Calculated properties

HISS predicts that Br on O's site in α-quartz SiO2 in P3221 (net spin 0 μB at charge +1 and 1 μB at charge 0) (remark: such values missed their lab check) has a reorganization energy in charge state +1, from the optimized geometry of charge state 0 of 3.36 eV. r2SCAN gives an O atom (bonded to 1 In and 2 Ga; 2.56 Å from the defect) at interstitial H (charge -1; as H on metal; nearest metals In at 1.9 Å, Zn at 1.9 Å, In at 2.3 Å, Ga at 3.1 Å and In at 3.3 Å) in InGaZnO₄ in a low-density amorphous state at 4.75 g/cm³ (remark: not checked against measurements; a learned potential made the glass; usually not the lowest form at this charge; includes a lasting rearrangement of the glass; without the cell's charged background, about 0.2 eV higher per unit of positive charge; with the core hole its sign may differ) an O 1s binding energy shift in the initial-state approximation, relative to the O mean in the pristine film of -0.39 eV and an O 1s binding energy shift without final-state effects, relative to the same atom in the absence of the defect of -0.26 eV. HSE06 gives the Fᵢ–O_N pair in wurtzite GaN (charge +1, spin 1/2, about C1 symmetry, nucleus: Ga with 4 N at 1.94 to 1.95 Å, 1.95 Å from the atom with the most spin) (remark: this charge is never the stable one; the isotropic part lacks core polarization) a smallest-magnitude principal value of the ⁶⁹Ga hyperfine tensor of -74.1 MHz, a gallium-69 hyperfine parameter along the principal axis of second-strongest coupling of -75.6 MHz and a largest-magnitude principal value of the ⁶⁹Ga hyperfine tensor of -80.5 MHz. r2SCAN predicts that Co impurity at the hcp Ru (112̄1)[11̄00] symmetric tilt GB (1.19 solute atoms per nm²) (remark: this method missed its lab check) has a segregation energy at the most stable site, relative to the most stable site in bulk Ru (negative = bound) of -0.39 eV. optB88-vdW//r2SCAN+rVV10 gives bis(ethylcyclopentadienyl)ruthenium adsorbed on a full inhibitor layer of acetic acid (bound by AcOH + NH2* → C2H3O2* + NH3; 4.3 per nm²), less one molecule per cell, on amorphous Si₃N₄ surface with 4.3 NH₂ nm⁻² and 4.3 NH nm⁻² (1.16 nm² cell) (remark: not checked against measurements; one patch of a glass that a learned potential made; the slab has a lower form) an adsorption energy of the intact molecule, negative when bound of -1.15 eV. r2SCAN + T-matrix and Boltzmann transport gives Ag_Si in 3C-SiC in F4̄3m (neutral, 3 unpaired electrons, 1e20 defects/cm³) (remark: this method missed its lab check; leaves out scattering by the defect's spin or reorientation) an average phonon-defect scattering rate at 2 THz due to force-constant changes only of 0.12 ns⁻¹, an average phonon-defect scattering rate at 3 THz due to force-constant changes only of 0.71 ns⁻¹, an average phonon-defect scattering rate at 4 THz due to force-constant changes only of 3.0 ns⁻¹, an average phonon-defect scattering rate at 6 THz due to force-constant changes only of 67 ns⁻¹, an average phonon-defect scattering rate at 8 THz due to force-constant changes only of 120 ns⁻¹ and an average phonon-defect scattering rate at 12 THz due to force-constant changes only of 83 ns⁻¹. r2SCAN on r2SCAN+rVV10 geometries predicts that an N atom (in C2H6N; bonded to 2 C, and to 2 Mo of the surface) of the adsorbed product of the step SiMe3* → SiMe2* + Me* (earlier: SiMe3(NMe2) dissociates at its bond to NMe2) on pristine Mo(110) (coverage 0.89 per nm²) (remark: the product may have lower forms) has a Bader atomic charge q(N) in the electronic ground state of -1.23 e, a net Bader charge of the core-ionized nitrogen atom, core-hole charge included of -1.20 e and a screening electrons gained by the adsorbate with the core hole (Bader count, which overstates charge transfer) of 0.59. r2SCAN molecular dynamics predicts that the recoil ejection of SiCl from the surface of Si(111), with one H on each top Si atom, then modified (H replaced by Cl: 5.2 per nm²) (kick along the outward normal to the group SiCl as a whole, which has 3 Si-Si bonds to the surface and whose Si lies 2.07 Å below the highest atom, 1.15 nm² cell at 0 K, one trajectory after a recoil of 8.998 eV) has a SiCl restoring force (t = 9.94 fs) of 3.29 eV/Å, a SiCl restoring force (t = 20.82 fs) of 4.69 eV/Å, a SiCl restoring force (t = 35.24 fs) of 3.88 eV/Å, a SiCl restoring force (t = 50.64 fs) of 2.15 eV/Å, a SiCl restoring force (t = 72.64 fs) of 1.49 eV/Å and a SiCl restoring force (t = 99.04 fs) of 0.54 eV/Å.